Calculated properties

Compound, Space group, System, Method, Remark, Result
hexagonal Cs2PbC14Bi6, "P-6, no. 174", -, r2SCAN+rVV10, -, average surface energy of the equilibrium crystal shape 0.41 J m⁻²; proportion of the equilibrium particle surface occupied by the dominant facet type 74 %; particle flatness (Wulff model) 6.9; elongation of the Wulff shape 1; sphericity Ψ of the equilibrium particle shape 0.55; E_f of a 5 nm nanoparticle 0.080 eV per atom
monoclinic TiV4W8Hg2, "C2/m, no. 12", -, DFT-PBEsol, -, average surface energy of the equilibrium crystal shape 1.03 J m⁻²; proportion of the equilibrium particle surface occupied by the dominant facet type 76 %; particle flatness (Wulff model) 5.76; elongation of the Wulff shape 1.01; sphericity Ψ of the equilibrium particle shape 0.57; E_f of a 5 nm nanoparticle 0.140 eV per atom
spinel CuAl5S8, -, -, r2SCAN+rVV10, -, average surface energy of the equilibrium crystal shape 0.63 J m⁻²; proportion of the equilibrium particle surface occupied by the dominant facet type 93 %; particle flatness (Wulff model) 1; elongation of the Wulff shape 1; E_f of a 5 nm nanoparticle -1.103 eV per atom
eulytite (bismuth orthosilicate), -, -, r2SCAN+rVV10, -, average surface energy of the equilibrium crystal shape 1.05 J m⁻²; particle flatness (Wulff model) 1; elongation of the Wulff shape 1; sphericity Ψ of the equilibrium particle shape 0.95; E_f of a 5 nm nanoparticle -2.111 eV per atom
tetragonal NiAs2O4, "P42/mbc, no. 135", -, r2SCAN+U, -, average surface energy of the equilibrium crystal shape 0.44 J m⁻²; proportion of the equilibrium particle surface occupied by the dominant facet type 52 %; particle flatness (Wulff model) 1; elongation of the Wulff shape 1.85; sphericity Ψ of the equilibrium particle shape 0.86; E_f of a 5 nm nanoparticle -1.306 eV per atom
TlCa2W2ReO12, C2/c, -, DFT-r2SCAN, -, average surface energy of the equilibrium crystal shape 0.22 J m⁻²; proportion of the equilibrium particle surface occupied by the dominant facet type 70 %; particle flatness (Wulff model) 4.12; elongation of the Wulff shape 1.38; E_f of a 5 nm nanoparticle -2.411 eV per atom
monoclinic Zr4SnTa2O14, "C2/c, no. 15", -, DFT-r2SCAN, -, average surface energy of the equilibrium crystal shape 0.81 J m⁻²; proportion of the equilibrium particle surface occupied by the dominant facet type 50 %; particle flatness (Wulff model) 2.37; elongation of the Wulff shape 1.03; sphericity Ψ of the equilibrium particle shape 0.81; E_f of a 5 nm nanoparticle -3.201 eV per atom
TlSi18As6, P-31m, -, DFT-r2SCAN, -, average surface energy of the equilibrium crystal shape 0.25 J m⁻²; proportion of the equilibrium particle surface occupied by the dominant facet type 79 %; particle flatness (Wulff model) 7.06; elongation of the Wulff shape 1; sphericity Ψ of the equilibrium particle shape 0.51; E_f of a 5 nm nanoparticle 0.068 eV per atom
tetragonal CsTi2Bi2O, "P4/mmm, no. 123", -, r2SCAN+rVV10, -, average surface energy of the equilibrium crystal shape 0.63 J m⁻²; proportion of the equilibrium particle surface occupied by the dominant facet type 40 %; particle flatness (Wulff model) 1.84; elongation of the Wulff shape 1; sphericity Ψ of the equilibrium particle shape 0.87; E_f of a 5 nm nanoparticle -1.128 eV per atom
trigonal Zn7In5N8, "P3m1, no. 156", -, DFT-r2SCAN, -, average surface energy of the equilibrium crystal shape 0.65 J m⁻²; proportion of the equilibrium particle surface occupied by the dominant facet type 62 %; particle flatness (Wulff model) 3.04; elongation of the Wulff shape 1
orthorhombic LaAgO3, "Pnma, no. 62", -, DFT-r2SCAN, -, average surface energy of the equilibrium crystal shape 0.94 J m⁻²; proportion of the equilibrium particle surface occupied by the dominant facet type 53 %; particle flatness (Wulff model) 1.29; elongation of the Wulff shape 1.1; sphericity Ψ of the equilibrium particle shape 0.91; E_f of a 5 nm nanoparticle -1.824 eV per atom
tetragonal Ba5ScNb15O23F2, "I4mm, no. 107", -, DFT-r2SCAN, -, average surface energy of the equilibrium crystal shape 0.68 J m⁻²; proportion of the equilibrium particle surface occupied by the dominant facet type 65 %; particle flatness (Wulff model) 3.78; elongation of the Wulff shape 1; sphericity Ψ of the equilibrium particle shape 0.66; E_f of a 5 nm nanoparticle -2.644 eV per atom
orthorhombic MgSnAs2, "Pna21, no. 33", -, r2SCAN+rVV10, -, average surface energy of the equilibrium crystal shape 0.75 J m⁻²; proportion of the equilibrium particle surface occupied by the dominant facet type 27 %; particle flatness (Wulff model) 1.07
hexagonal ordered Hg0.25Zn0.75, "P63/mmc, no. 194", face: (0 0 1), DFT-r2SCAN, with most of the surface rearranged, average surface energy of the equilibrium crystal shape 0.40 J m⁻²; particle flatness (Wulff model) 2.17; elongation of the Wulff shape 1; E_f of a 5 nm nanoparticle 0.149 eV per atom; area fraction of {001} facets in the Wulff shape 42 %
monoclinic RbY3Hf2O9, "P21/m, no. 11", -, r2SCAN+rVV10, with most of the surface rearranged, average surface energy of the equilibrium crystal shape 0.89 J m⁻²; proportion of the equilibrium particle surface occupied by the dominant facet type 50 %; particle flatness (Wulff model) 1.34; elongation of the Wulff shape 1.43; sphericity Ψ of the equilibrium particle shape 0.80; E_f of a 5 nm nanoparticle -3.535 eV per atom
trigonal Ba3LaBC25F5, "P3, no. 143", -, DFT-r2SCAN, -, average surface energy of the equilibrium crystal shape 0.60 J m⁻²; proportion of the equilibrium particle surface occupied by the dominant facet type 62 %; particle flatness (Wulff model) 7.98; elongation of the Wulff shape 1; E_f of a 5 nm nanoparticle -0.823 eV per atom